According to r2SCAN+rVV10//rev-vdW-DF2, RhCl(PF3)2* → Rh(PF3)2* + Cl* on Rh(211) precovered with 7.9 O/nm² (supercell area of 1.78 nm²) (remark: the same calculation in rev-vdW-DF2 missed its lab check on clean surfaces' barriers; the surface itself rearranges; the layer rearranges into a higher form than its reference, and a lower one may exist; it may split as it lands; the barrier may be far too high, as the path may not begin at the reactant's lowest pose; the saddle has no imaginary mode on a rigid slab; the slab's lower magnetic state isn't used) has a barrier height from the adsorbed reactant to the transition state of 0.56 eV. At the r2SCAN+rVV10//rev-vdW-DF2 level, the reaction Ir(CH2CHCH2)(CO)3* → Ir(CH2CCH2)(CO)3* + H* on Ir(111) precovered with 5.6 NH per nm² (1.61 nm² cell) (remark: the same calculation in rev-vdW-DF2 missed its lab check on clean surfaces' barriers; a bond is so stretched that an adsorbate may be little more than its pieces; a ligand is bound by another atom than usual; the layer rearranges into a higher form than its reference, and a lower one may exist; an adsorbed state may be short-lived; the layer has a lower arrangement that the search missed; the search may have missed a lower arrangement of the layer) shows a barrier height from the adsorbed reactant to the transition state of 0.28 eV. At the r2SCAN+rVV10//rev-vdW-DF2 level, the dissociation of adsorbed Al(CH$_3$)$_3$F into adsorbed Al(CH$_3$)$_3$ and F on the Al/Ru-terminated RuAl(110) surface (remark: the same calculation in rev-vdW-DF2 missed its lab check; a bond is so stretched that an adsorbate may be little more than its pieces; only an estimate, as no saddle converged; the slab's lower magnetic state isn't used) shows a barrier height from the adsorbed reactant to the transition state of 0.25 eV. According to RPBE//rev-vdW-DF2, the reaction Ti(N(CH3)2)2Cl2* → Ti(CH3NCH2)(N(CH3)2)Cl2* + H* on Si-terminated C54-TiSi2(111) precovered with 3.7 N(CH3)2 per nm² (surface cell area 1.36 nm²) (remark: the reactant is unbound in this method, so this means little) has a barrier height from the adsorbed reactant to the transition state of 1.87 eV. According to optB88-vdW//rev-vdW-DF2, the reaction Co(iPr-amd)2* → Co(iPr-amd)* + iPr-amd* on Co/Si-terminated CoSi2(110) (iPr-amd: N,N'-diisopropylacetamidinate) (remark: the same calculation in rev-vdW-DF2 missed its lab check; the surface itself rearranges; DFT didn't follow the whole path; further bonds break past the saddle) has a barrier height from the adsorbed reactant to the transition state of 0.47 eV and a TS energy vs. gas-phase reactant of -2.41 eV. At the optB88-vdW//rev-vdW-DF2 level, the reaction (CH3)3CNH2* → CH3C(CH2)(CH3)NH2* + H* on Ru(0001) precovered with 4.9 C2H5 per nm² (1.02 nm² cell) (remark: the same calculation in rev-vdW-DF2 missed its lab check on clean surfaces' barriers; the layer rearranges into a higher form than its reference, and a lower one may exist; the layer has a lower arrangement that the search missed; the search may have missed a lower arrangement of the layer) shows a barrier height from the adsorbed reactant to the transition state of 0.87 eV. At the r2SCAN+rVV10//rev-vdW-DF2 level, the surface reaction AlH(CH$_3$)$_2$* → AlH(CH$_3$)* + CH$_3$* on θ-phase CuAl$_2$(101) (Al/Cu termination) (remark: the same calculation in rev-vdW-DF2 missed its lab check; it probably has a faster way to split) shows a barrier height from the adsorbed reactant to the transition state of 0.17 eV and a TS energy vs. gas-phase reactant of -1.49 eV. At the RPBE//rev-vdW-DF2 level, the surface reaction MoO$_2$I$_2$_ads → MoOI$_2$_ads + O_ads on Mo(321) with 10.8 × 10¹⁴ cm⁻² of preadsorbed O (surface cell area 1.11 nm²) (remark: the layer rearranges into a higher form than its reference, and a lower one may exist; it may split as it lands; the barrier may be far too high, as the path may not begin at the reactant's lowest pose; the saddle has no imaginary mode on a rigid slab) shows a barrier height from the adsorbed reactant to the transition state of 0.66 eV.